dissociation of adsorbed PF into F and P adatoms on Si-terminated IrSi(011) (lattice constants b < a < c) / rev-vdW-DF2 (remark: this method missed its lab check) / activation barrier from the adsorbed reactant 0.17 eV